RbGe₃TaO₉ (#188) by r²SCAN => modulus of rigidity 39.6 GPa, E 101 GPa, Poisson ratio (ν) 0.27, crystal density 4.73 g/cm3, bulk modulus −V(∂P/∂V) 70.3 GPa, universal elastic anisotropy index 0.26
Ca₃Pt₆Si₂ (calcium platinum silicide) (#229) by r²SCAN => modulus of rigidity 63.6 GPa, E 165 GPa, Poisson ratio (ν) 0.29, crystal density 10.8 g/cm3, bulk modulus −V(∂P/∂V) 133 GPa, universal elastic anisotropy index 0.19
Pd₇SbTe₂ (#139) by r²SCAN => modulus of rigidity 22.2 GPa, E 62.8 GPa, Poisson ratio (ν) 0.42, crystal density 10.1 g/cm3, bulk modulus −V(∂P/∂V) 125 GPa, universal elastic anisotropy index 4.3
Nd3NS3 (Pnma) by r²SCAN => modulus of rigidity 32.5 GPa, E 82.6 GPa, Poisson ratio (ν) 0.27, crystal density 5.53 g/cm3, bulk modulus −V(∂P/∂V) 57.1 GPa, universal elastic anisotropy index 0.36
intermetallic YRhGa₅ (#123) by r²SCAN => modulus of rigidity 52.5 GPa, E 133 GPa, Poisson ratio (ν) 0.27, crystal density 7.14 g/cm3, bulk modulus −V(∂P/∂V) 95.7 GPa, universal elastic anisotropy index 0.22
Se₂F (#1) by r²SCAN+rVV10 => modulus of rigidity 9.8 GPa, E 25.0 GPa, Poisson ratio (ν) 0.27, crystal density 4.43 g/cm3, bulk modulus −V(∂P/∂V) 16.7 GPa, universal elastic anisotropy index 3.9
intermetallic V₂Pd₆Cu (#69) by r²SCAN => modulus of rigidity 66.5 GPa, E 177 GPa, Poisson ratio (ν) 0.33, crystal density 10.4 g/cm3, bulk modulus −V(∂P/∂V) 177 GPa, universal elastic anisotropy index 0.82
BaSrF₄ (barium strontium fluoride) (#141) by r²SCAN => modulus of rigidity 29.4 GPa, E 77.0 GPa, Poisson ratio (ν) 0.31, crystal density 4.64 g/cm3, bulk modulus −V(∂P/∂V) 66.9 GPa, universal elastic anisotropy index 0.01